Calculated properties

Calculations on VOBr (space group Pmmn) (double counting: following, kelvin: 600) with PBEsol+DMFT at 600 K, paramagnetic yield a computed energy gap of the paramagnetic state from dynamical mean-field theory of 1.0 eV, a maximum persistent local magnetic moment along one axis in the paramagnetic state (DMFT) of 2.0 μ_B and a maximum root-mean-square z component of the instantaneous local moment in DMFT of 2.19 μ_B. With r2SCAN, we obtain for Ba3Mn2As2Te2 (space group I4/mmm) an atomic volume of 29.9 Å3/atom. Calculations on Li2CuGe (space group P4/nmm) with r2SCAN yield an E_f of -0.29 eV atom⁻¹. With PBE, we obtain for Th3Si5 (space group P-62m) (remark: metallic, and in good metals electrons carry most of the heat) a Debye sound velocity of 3.26 km s⁻¹, a fastest elastic wave speed in any crystal direction of 5.46 km s⁻¹, a min. single-crystal sound speed (all directions) of 2.43 km s⁻¹, a Z_ac (polycrystalline) of 39.1 MRayl and a Cahill–Watson–Pohl κ_L,min at T = 300 K of 0.72 W/(m·K). Calculations on YAuGe (space group P63/mmc) with PBE yield a magnetization M of 0.00 μ_B/atom. Calculations on CuMnTe2 (space group I-42d) with r2SCAN yield a highest magnetic moment on any atom of 4.19 μ_B, a saturation magnetisation μ_0M_s of 0.42 T, a magnitude of the spin polarisation of the Fermi-level density of states of 100 % and an energy by which FM order is favored over the best competing order of 74 meV per magnetic atom. Calculations on ordered NaCd0.5Zn0.5Sb (space group P21/m) with PBE yield an E_f of -0.33 eV atom⁻¹. Calculations on Rb2Ba2Te3 (space group I213) with r2SCAN+rVV10 yield an energy relative to competing phases of 38 meV/atom.